Calculated properties

According to r2SCAN+rVV10, PdV₂S₆ (C2/m, No. 12) has a calculated band gap of 0.00 eV.

According to HSE, Ba₅Bi₃ (P6₃/mcm, No. 193) has a calculated band gap of 0.15 eV.

At the HSE level, Tl₂Zn₃Te₄ (Ibam, No. 72) shows a calculated band gap of 0.90 eV.

According to r2SCAN+U, CaV₄O₁₀ (Pmm2, No. 25) has a calculated band gap of 0.32 eV.

At the HSE level, LaInO₃ (R3̄, No. 148) shows a calculated band gap of 4.48 eV.

According to r²SCAN, TiMn₃ (Fm3̄m, No. 225) has a calculated band gap of 0.00 eV.

At the HSE06+D3 level, SrIn2SbAs (P-3m1) shows a calculated band gap of 0.14 eV.

According to HSE, CsCuTe2SeS (P212121) has a calculated band gap of 1.42 eV.

At the HSE level, Ni2WMoSe4Cl4 (P-6m2) shows a calculated band gap of 1.50 eV.

According to r2SCAN+rVV10, Li₃Mg₂CdBi₃ (Imm2, No. 44) (remark: without spin-orbit coupling) has a calculated band gap of 0.54 eV.

At the HSE level, MgGaB₆ (Cmce, No. 64) shows a calculated band gap of 1.50 eV.

According to GGA-PBEsol, Ni₄Be₄P (R3m, No. 160) has a calculated band gap of 0.00 eV.